Calculated properties

Hf-Ti compound HfTi₃ (Imm2), uniaxial strain ε = -2.4% along [100] by r2SCAN meta-GGA → density of states within about 0.2 eV of the Fermi level 0.884 states/eV per atom, mean Fermi velocity 3.064 10⁵ m/s
WAsBr (P-6m2), at 3 GPa by LAK → density of states within about 0.2 eV of the Fermi level 0.641 states/eV per atom
Au-Cu-Sn compound AuCuSn₂ (P3̄m1), (0001) in-plane biaxial strain of -1.6% by DFT (PBE) → density of states within about 0.2 eV of the Fermi level 0.338 states/eV per atom, mean Fermi velocity 11.04 10⁵ m/s, energy relative to the unstrained cell 5.171 meV/atom, mean in-plane stress, positive in tension -2.344 GPa
Ta-Nb-Co-Cu compound TaNbCo₃Cu₃ (P6̄m2), (112̄0) in-plane biaxial strain of +2.4% by r2SCAN+rVV10+SOC → density of states within about 0.2 eV of the Fermi level 0.758 states/eV per atom
calcium bismuth tantalum oxide (Ca₂BiTaO₆) (P4/mmm), at the lattice parameters of Sr₂BiTaO₆ by LAK → density of states within about 0.2 eV of the Fermi level 0.085 states/eV per atom
L12 ZrRh3 (Pm-3m) by DFT-LDA → density of states within about 0.2 eV of the Fermi level 0.870 states/eV per atom, mean Fermi velocity 4.447 10⁵ m/s
yttrium chloride (YCl) (R3̄m) by vdW-DF-C09 → density of states within about 0.2 eV of the Fermi level 1.545 states/eV per atom, mean Fermi velocity 0.872 10⁵ m/s
lead mercury telluride (PbHgTe₂) (P4/mmm) by DFT (PBEsol) (remark: doubtful) → density of states within about 0.2 eV of the Fermi level 0.504 states/eV per atom, mean Fermi velocity 5.002 10⁵ m/s
tungsten nitride (WN) (P6₃mc) by PW91 → density of states within about 0.2 eV of the Fermi level 0.694 states/eV per atom
palladium telluride (PdTe₂) (P3̄m1), uniaxial strain ε = +2% along [11̄00] by r2SCAN meta-GGA → density of states within about 0.2 eV of the Fermi level 0.461 states/eV per atom, energy relative to the unstrained cell 2.374 meV/atom, uniaxial stress, positive in tension 1.375 GPa
TiReTe4 (P-6m2), at 0.5 GPa by DFT (PBEsol) → density of states within about 0.2 eV of the Fermi level 0.715 states/eV per atom, spin polarisation near the Fermi level 1.81 %, largest spin moment on one atom 0.194 μB
rhenium manganese indium carbide (Re₃Mn₃In₂C₂) (P4mm), (110) in-plane biaxial strain of -0.5% by DFT (PBEsol) (remark: not the ground state) → density of states within about 0.2 eV of the Fermi level 0.957 states/eV per atom, spin polarisation near the Fermi level 2.84 %, largest spin moment on one atom 1.979 μB, energy relative to the unstrained cell 0.550 meV/atom, mean in-plane stress, positive in tension -1.311 GPa
rock-salt CNb, (111) in-plane biaxial strain of -3% by DFT (PBEsol) → density of states within about 0.2 eV of the Fermi level 0.351 states/eV per atom, mean Fermi velocity 8.274 10⁵ m/s, energy relative to the unstrained cell 39.16 meV/atom, mean in-plane stress, positive in tension -19.84 GPa
rock-salt CZr by r2SCAN meta-GGA → density of states within about 0.2 eV of the Fermi level 0.131 states/eV per atom
cadmium gallium carbide (Cd₃GaC) (Pm3̄m) by DFT-LDA → density of states within about 0.2 eV of the Fermi level 0.372 states/eV per atom, shear modulus (Hill average) 13.68 GPa, Young's modulus (Hill average) 38.86 GPa, elastic constant C11 100.3 GPa, elastic constant C12 71.58 GPa, elastic constant C44 13.26 GPa
hafnium molybdenum nitride (HfMoN₂) (P3̄m1), (0001) in-plane biaxial strain of +2% by DFT (PBEsol) → density of states within about 0.2 eV of the Fermi level 0.311 states/eV per atom, mean Fermi velocity 3.769 10⁵ m/s
mercury iodide (HgI) (F4̄3m) by rSCAN → density of states within about 0.2 eV of the Fermi level 0.810 states/eV per atom, mean Fermi velocity 3.663 10⁵ m/s
LiAg2Cd (Fm-3m) by r2SCAN meta-GGA → density of states within about 0.2 eV of the Fermi level 0.296 states/eV per atom, mean Fermi velocity 12.08 10⁵ m/s
iridium platinum silicide (IrPtSi₂) (P2₁/m) by DFT (PBE) → density of states within about 0.2 eV of the Fermi level 0.138 states/eV per atom
BInNSb (P3m1) by DFT-LDA → density of states within about 0.2 eV of the Fermi level 0.298 states/eV per atom
Sr2TiBiO6 (P4/mmm), on the lattice of Sr2TiNbO6 by DFT (PBE) → density of states within about 0.2 eV of the Fermi level 0.081 states/eV per atom
palladium nickel silicide (PdNiSi₂) (P2₁/m), (001) in-plane biaxial strain of +1.5% by rSCAN → density of states within about 0.2 eV of the Fermi level 0.275 states/eV per atom
titanium germanide (TiGe) (I4̄m2) by DFT (PBEsol) → density of states within about 0.2 eV of the Fermi level 0.379 states/eV per atom
AsIn₄N₃ (Pmm2), P = 5 GPa by DFT-LDA → density of states within about 0.2 eV of the Fermi level 0.096 states/eV per atom
GaAlNP (Pmm2), +2% biaxial strain in the (001) plane, other dimensions held by AM05 (remark: doubtful) → density of states within about 0.2 eV of the Fermi level 0.030 states/eV per atom
niobium molybdenum nitride (NbMo₃N₄) (P6̄m2), +2% equibiaxial strain in (101̄0), other strain components zero by DFT (PBE) → density of states within about 0.2 eV of the Fermi level 0.366 states/eV per atom
niobium nitride (NbN) (Fm3̄m) by DFT (PBE) → density of states within about 0.2 eV of the Fermi level 0.497 states/eV per atom, mean Fermi velocity 8.302 10⁵ m/s
B₂CLuNi₂ (I4/mmm), (110) in-plane biaxial strain of +2.4% by DFT (PBEsol) → density of states within about 0.2 eV of the Fermi level 0.488 states/eV per atom, energy relative to the unstrained cell 15.35 meV/atom, mean in-plane stress, positive in tension 9.905 GPa
B2 YZn by r2SCAN meta-GGA → density of states within about 0.2 eV of the Fermi level 0.907 states/eV per atom, mean Fermi velocity 3.843 10⁵ m/s
A15 Nb₃Pb by LAK → density of states within about 0.2 eV of the Fermi level 1.219 states/eV per atom
TaSi4C5 (P3m1), +0.75% biaxial strain in the (0001) plane by GFN1-xTB (tight binding) → density of states within about 0.2 eV of the Fermi level 0.345 states/eV per atom, energy relative to the unstrained cell 1.553 meV/atom, mean in-plane stress, positive in tension 2.991 GPa
CNNbTa (P3m1), [0001] axis strained by +2.4%, remaining dimensions unchanged by RPBE → density of states within about 0.2 eV of the Fermi level 0.546 states/eV per atom, mean Fermi velocity 3.608 10⁵ m/s